{"compound": "LuNi5P3", "space_group": "Cmcm", "method": "DFT (r2SCAN)", "net magnetization [μB per atom]": 0.00}